DFT results

DFT (r2SCAN) gives NbMo7 [P4/mmm] a density ρ of 9.991 g/cm^3, a mean NN distance of 2.738 Å, a lattice parameter along the a axis of 4.477 Å, a lattice parameter c of 6.340 Å and an average nearest-neighbor distance at the 8-coordinate Nb site of 2.752 Å.

hybrid DFT (HSE06) gives KGeH3 [P21/m] a theoretical band gap E$_g$ of 3.13 eV.

DFT (PBEsol) predicts that Nb3Sb [Pm-3n] has a density of states within about 0.2 eV of the Fermi energy of 0.593 states/eV per atom.

DFT (PBEsol) gives NbZrTa$_2$Ge$_2$ [I4mm] a volume of 17.6 Å^3/atom.

MACE-MPA-0 (machine-learned potential) predicts that TaAuCu [P$\bar{6}$m2] (remark: without LO-TO splitting) has a top zone-centre optical mode of 229 cm⁻¹.

GW (G₀W₀@PBE) gives Cs$_2$HfCl$_4$Br$_2$ [I4/mmm] a theoretical direct band gap of 6.286 eV.

DFT (r2SCAN) predicts that MgAg$_2$SnS$_4$ [I$\bar{4}$] has a stiffness matrix element C13 of 51.34 GPa, a stiffness matrix element C33 of 67.99 GPa, a stiffness matrix element C44 of 20.48 GPa, a Poisson's ratio (Voigt–Reuss–Hill average) of 0.380, a longitudinal wave velocity of the polycrystalline aggregate of 4.265 km/s and an aggregate shear-wave velocity V$_S$ of 1.877 km/s.

DFT-LDA predicts that FeNbO$_4$ (iron orthoniobate) [Cmmm] (remark: not the ground state) has a density of states within about 0.2 eV of the Fermi energy of 0.410 states/eV per atom, a degree of spin polarisation around E$_F$ of -37.93 % and a largest atomic spin magnetic moment of 3.740 μB.

HISS gives Na2Al2OSe3 [C2] (remark: without LO-TO splitting) a top zone-centre optical mode of 815 cm⁻¹.

LAK predicts that WTiSiGe3 [Cm] (remark: doubtful: it includes the strain energy of another functional's geometry) has a ΔH$_f$ of -0.01 eV atom⁻¹.

DFT (r2SCAN) gives cubic CsGeBr3 [Pm-3m] a highest Γ-point phonon frequency of the simulation cell of 159.8 cm⁻¹.

DFT (r2SCAN) gives Co$_2$AlSi [P4/mmm] a net spin moment of 0.31 μB/atom.

LAK predicts that NbTa$_2$Mo$_6$ [P$\bar{3}$1m] has a ΔH$_f$ of -0.10 eV atom⁻¹.

DFT (r2SCAN) predicts that Mg$_3$Pb$_4$S$_7$ [R$\bar{3}$m] (uniaxial strain ∥ [0001]: +2.25%, transverse dimensions constant) (remark: without LO-TO splitting) has a top zone-centre optical mode of 327 cm⁻¹.

DFT (r2SCAN) predicts that Ti$_2$MoNi [P4/mmm] has a density ρ of 7.134 g/cm^3, a mean NN distance of 2.662 Å, a lattice parameter along the a axis of 3.112 Å, a lattice parameter c of 6.019 Å and an average nearest-neighbor distance at the 14-coordinate Ni site of 2.838 Å.

hybrid DFT (HSE06) gives SrAu$_2$CuSn [I$\bar{4}$m2] a ΔH$_f$ of -0.44 eV atom⁻¹.

In experiments on MgSe (zinc blende, F-43m), the band gap is 4.05 eV (300 K). DSH predicts that MgSe [P42/mnm] has a theoretical direct band gap of 4.425 eV.

evGW@r²SCAN gives InAl$_3$P$_3$Sb [P3m1] a theoretical direct band gap of 1.500 eV.

hybrid DFT (HSE06) predicts that RbTlO [R3m] has a lowest zone-centre optic mode frequency (negative when imaginary) of 56.63 cm⁻¹.

EAM (force field) predicts that TaMo$_2$ [Cmcm] has a lowest zone-centre optic mode frequency (negative when imaginary) of 101.2 cm⁻¹.

GFN1-xTB (tight binding) predicts that AlGa$_3$P$_4$ [P3m1] has a lowest zone-centre optic mode frequency (negative when imaginary) of 59.57 cm⁻¹.

DFT (PBEsol) predicts that AlB$_2$N$_3$ [P3m1] has a volume of 7.4 Å^3/atom.

MACE-MPA-0 (machine-learned potential) predicts that BiNbO$_4$ (bismuth orthoniobate) [I4$_1$/a] (remark: doubtful: the cell is unstable against strain in DFT) has a stiffness matrix element C11 of 203.8 GPa, a stiffness matrix element C12 of 114.3 GPa, a stiffness matrix element C13 of 79.69 GPa, a stiffness matrix element C33 of 189.4 GPa and a stiffness matrix element C44 of 26.20 GPa.

r²SCAN+D3(BJ) predicts that ZrNbGe$_2$Sb$_2$ [P4mm] (-1% biaxial strain parallel to (001)) has a density of states within about 0.2 eV of the Fermi energy of 0.268 states/eV per atom, an E$_{strain}$ of 3.170 meV per atom and an average in-plane stress (σ$_{xx}$ + σ$_{yy}$)/2 (tensile > 0) of -2.628 GPa.